First-principles data

Crystal & Symmetry & Case & Theory & Remark & E$_{surf}$ [J/m^2] \\
\hline
Ba$_{2}$ZnF$_{6}$(103) & #139 & outermost layer half a plane of F, subsurface F and F & DFT (r2SCAN) & - & 0.4 \\
KZnAs(11$\bar{2}$4) & #194 & outermost layer KZnAs, subsurface KZnAs & r2SCAN+rVV10 & - & 0.6 \\
GdCuO$_{2}$(01$\bar{1}$5) & #166 & outermost layer half a plane of Cu, subsurface GdO$_{2}$ & DFT (r2SCAN) & - & 1.1 \\
ordered Ba$_{0.5}$Ca$_{0.5}$As(0001) & #187 & outermost layer half a plane of Ba, subsurface As & r2SCAN+rVV10 & The ionisation energy lies outside the usual range, so it may be wrong & 0.9 \\
CuCoO$_{3}$(0001) & #148 & outermost layer Cu, subsurface 3 O & r2SCAN+U & - & 1.0 \\
HfZrN2 & R-3m & (10-14) surface, ending in HfZrN2 over HfZrN2 & DFT (r2SCAN) & - & 1.6 \\
clinopyroxene MgGeO$_{3}$(010) & - & outermost layer 2 O, subsurface Mg & DFT (r2SCAN) & - & 1.0 \\
Pb$_{9}$O$_{4}$Br$_{10}$(001) & #85 & outermost layer Br (out of 5 Br), subsurface half a plane of Br, 4 Br (out of 5 Br) and 4 Pb & r2SCAN+rVV10 & - & 0.3 \\